Simulation summary

[r2SCAN] Ti₃Fe₅P₄ (space group Pm): crystallographic density D_x = 6.22 g cm⁻³, decomposition energy (negative if stable) = 27 meV per atom, cohesive energy = 5.05 eV per atom, density of states at the Fermi level = 0.42 per eV per atom
[r2SCAN] PbTaSe₂ (space group P6̄m2): crystallographic density D_x = 9.68 g cm⁻³, decomposition energy (negative if stable) = 74 meV per atom, cohesive energy = 4.63 eV per atom, density of states at the Fermi level = 0.38 per eV per atom
[r2SCAN+rVV10] CdAlSbSe (space group R3m): crystallographic density D_x = 4.93 g cm⁻³, decomposition energy (negative if stable) = -15 meV per atom, cohesive energy = 3.16 eV per atom
[r2SCAN] CaLu₂O₄ (space group Pnma): crystallographic density D_x = 8.20 g cm⁻³, decomposition energy (negative if stable) = 32 meV per atom, cohesive energy = 6.80 eV per atom; vs observed: density 8.09 g/cm³ (CaFe2O4 type, single crystal, X-ray diffraction)
[r2SCAN] Ba2SrUO6 (space group Fm-3m): crystallographic density D_x = 6.53 g cm⁻³, decomposition energy (negative if stable) = 74 meV per atom, cohesive energy = 6.11 eV per atom
[r2SCAN] Mg₇Ga₄ (space group P6̄m2): crystallographic density D_x = 3.39 g cm⁻³, decomposition energy (negative if stable) = 12 meV per atom, cohesive energy = 2.27 eV per atom, density of states at the Fermi level = 0.28 per eV per atom
[r2SCAN] Mg₂GaPN₄ (space group Pc): crystallographic density D_x = 3.87 g cm⁻³, decomposition energy (negative if stable) = -4 meV per atom, cohesive energy = 4.61 eV per atom
[r2SCAN+rVV10] AgBiP2Se6 (space group R-3): crystallographic density D_x = 5.52 g cm⁻³, decomposition energy (negative if stable) = -17 meV per atom, cohesive energy = 3.14 eV per atom
[r2SCAN] Ca₂InN (space group Cmcm): crystallographic density D_x = 3.95 g cm⁻³, decomposition energy (negative if stable) = -15 meV per atom, cohesive energy = 3.68 eV per atom, density of states at the Fermi level = 0.28 per eV per atom; vs observed: Ca2InN (orthorhombic): density 3.915 g/cm³ (single crystal, 160 K, X-ray density from lattice parameters)
[r2SCAN] AgHg₂InS₄ (space group Cm): crystallographic density D_x = 6.15 g cm⁻³, decomposition energy (negative if stable) = 36 meV per atom, cohesive energy = 2.62 eV per atom
[r2SCAN] Sc₂Pd₃Ga (space group P3̄m1): crystallographic density D_x = 7.99 g cm⁻³, decomposition energy (negative if stable) = 24 meV per atom, cohesive energy = 4.74 eV per atom, density of states at the Fermi level = 0.54 per eV per atom
[r2SCAN] YAlTeO₆ (space group P3̄1c): crystallographic density D_x = 5.28 g cm⁻³, decomposition energy (negative if stable) = -11 meV per atom, cohesive energy = 5.60 eV per atom
[r2SCAN] BaTbSb (space group I4/mmm): crystallographic density D_x = 6.37 g cm⁻³, decomposition energy (negative if stable) = 39 meV per atom, density of states at the Fermi level = 0.76 per eV per atom
[r2SCAN] MgTiFeRu₂Rh₃B₂ (space group P2/m): crystallographic density D_x = 8.74 g cm⁻³, decomposition energy (negative if stable) = 36 meV per atom, cohesive energy = 5.77 eV per atom, density of states at the Fermi level = 0.35 per eV per atom
[r2SCAN] zinc-blende BeS (space group F-43m): crystallographic density D_x = 2.36 g cm⁻³, decomposition energy (negative if stable) = -1222 meV per atom, cohesive energy = 4.60 eV per atom; vs observed: density 2.36 g/cm³ (cubic, 298 K), cohesive energy 824 kJ/mol (heats of formation)
[r2SCAN] Hg₂PbGeP₄ (space group I4̄): crystallographic density D_x = 6.78 g cm⁻³, decomposition energy (negative if stable) = 119 meV per atom, cohesive energy = 2.56 eV per atom, density of states at the Fermi level = 0.00 per eV per atom
[r2SCAN] tetragonal barium peroxide: crystallographic density D_x = 5.64 g cm⁻³, decomposition energy (negative if stable) = -191 meV per atom, cohesive energy = 4.64 eV per atom; vs observed: density 5.43 g/cm³ (tetragonal)
[r2SCAN+rVV10] Na2PdC2 (space group P-3m1): crystallographic density D_x = 3.33 g cm⁻³, decomposition energy (negative if stable) = 43 meV per atom, cohesive energy = 4.42 eV per atom
[r2SCAN+U] Li₃CuFe₂O₆ (space group C2/m): crystallographic density D_x = 4.51 g cm⁻³, decomposition energy (negative if stable) = 24 meV per atom
[r2SCAN] GdBiTe₃ (space group R3m): crystallographic density D_x = 6.88 g cm⁻³, decomposition energy (negative if stable) = 31 meV per atom, cohesive energy = 3.56 eV per atom
[r2SCAN+rVV10] Nb₂PdTe₆ (space group C2/m): crystallographic density D_x = 7.15 g cm⁻³, decomposition energy (negative if stable) = 9 meV per atom, cohesive energy = 4.14 eV per atom, density of states at the Fermi level = 0.25 per eV per atom
[r2SCAN+U] majindeite (Mg₂Mo₃O₈): crystallographic density D_x = 5.41 g cm⁻³, decomposition energy (negative if stable) = 68 meV per atom
[r2SCAN] Mg₆Al₇ (space group R3̄m): crystallographic density D_x = 2.25 g cm⁻³, decomposition energy (negative if stable) = 4 meV per atom, cohesive energy = 2.74 eV per atom, density of states at the Fermi level = 0.37 per eV per atom
[r2SCAN] DyMnGe (space group Pnma): crystallographic density D_x = 8.14 g cm⁻³, decomposition energy (negative if stable) = -13 meV per atom, density of states at the Fermi level = 0.84 per eV per atom